Calculated properties

1. W(CO)6 adsorbed on bare MgO(100), coverage 0.71 per nm², intact: rev-vdW-DF2//r2SCAN+rVV10 (remark: not checked against measurements) adsorption energy (negative if bound) -0.28 eV
2. Ta(NMe2)5 adsorbed on amorphous HfO2 with 6.7 OH per nm², coverage 0.84 per nm², intact: rev-vdW-DF2//r2SCAN+rVV10 (remark: not checked against measurements; one small patch, and a learned potential made the glass; a bond of the surface opens) adsorption energy (negative if bound) -1.39 eV
3. SiCl2/Mo(111): rev-vdW-DF2 (remark: this method missed its lab check; some starts fell apart, so it may be short-lived) adsorption energy E_ads (negative = bound) -3.43 eV, ΔEf (vs. HCl(g), SiH4(g), H2(g)) -3.62 eV
4. N adatom on amorphous SiO2 with 4.1 OH/nm², coverage 0.69 per nm²: rev-vdW-DF2//r2SCAN+rVV10 (remark: the same calculation in r2SCAN+rVV10 missed its lab check; one small patch, and a learned potential made the glass; the surface is metastable, as it has a lower form; a bond of the surface opens) adsorption energy (negative if bound) -1.55 eV, E(adsorbate/surface) − E(surface) − ½E(N2) 3.61 eV
5. O2 adsorbed on amorphous Si3N4 with 4.3 NH2 and 4.3 NH per nm², coverage 0.86 per nm², intact: ωB97M-V//r2SCAN+rVV10 (remark: not checked against measurements; one small patch, and a learned potential made the glass; the surface is metastable, as it has a lower form; at best metastable, as a reacted form is lower in r2SCAN+rVV10) adsorption energy (negative if bound) -0.17 eV
6. cyclic CH2CH2CH2CH2CH2CH2 adsorbed on the Ru(0001) surface: RPBE//rev-vdW-DF2 (remark: the same calculation in rev-vdW-DF2 missed its lab check) adsorption energy E_ads (negative = bound) 0.42 eV, formation energy w.r.t. CH4(g) + H2(g) 5.13 eV
7. CHF3/hydroxylated anatase TiO2(001), terminal OH density 4.7 nm⁻², coverage 0.78 per nm², intact: HSE06-D3//r2SCAN+rVV10 (remark: not checked against measurements; the real surface's reconstruction is left out) adsorption energy (negative if bound) -0.32 eV
8. AlCl3/α-Al2O3(1-102) (clean surface), coverage 0.82 per nm², intact: RPBE-D3//r2SCAN+rVV10 (remark: not checked against measurements; counts from the monomer, though the vapour can be largely dimers) adsorption energy (negative if bound) -3.02 eV